Compound, Symmetry, System, Theory, Remark, Result
B2CTe, -, 2D slab, LDA, -, average DOS within approximately ±0.2 eV of the Fermi level 0.396 states/eV per atom
SnZrHf2H8, R-3m, (1+1) SL, r²SCAN+SOC, doubtful: it includes the strain energy of another functional's geometry, ΔEf -0.3 eV per atom
NiPdSe4, P2/m, -, PET-OMat-S (machine-learned potential), -, volume 20 Å³ per atom
Al2PSb, R3m, -, LDA, -, ΔEf -0.3 eV per atom